Calculated properties

Compound; Case; Functional; Remark; Mean effective coordination number of Al; Mean bond length of Al [Å]; Mean Bader charge of Al [e]; Shortest distance from Al to H [Å]; Mean change in the bond vectors far from the dopants [Å]
vacuum-separated ZrO2 (001) slab containing 6 cation planes and constructed from the non-centrosymmetric orthorhombic structure (space group Pca2_1); polar axis c, 1×2 cell, with 2 × (OH⁻ added on the positive face and H⁺ added on the negative face), doped with 1 Al for Zr and 1 interstitial H per 53 Å² cell, dopants in the outermost cation layer at the polarization's negative face; r2SCAN+rVV10; not checked against measurements; 4.5; 1.848; 2.50; 2.90; 0.01